First-principles data

## F-covered AlN(0001) (3 F per 4 topmost Al), surface Al atom (bonded to 3 N; 2.0 Å below the adsorbate-free surface's top heavy atom) beside intact adsorbed HNMe2, θ = 1.00 nm⁻²
r²SCAN ΔSCF on r²SCAN+rVV10 geometries results
remark: its lab check passed, but had no case like this; the slab has an unscreened polarization field; a bond of the surface opens
final-state component of the Al 2p3/2 CLS (referenced to the substrate line): 0.15 eV